Simulation summary

Compound & Theory & Hirshfeld charge on Rh in the product [e] \\
\hline
gas-phase oxidative-addition pathway from RhH(CO)3 + PH3 to RhH2(PH2)(CO)3 & ωB97X-D3(BJ) & 0.20 \\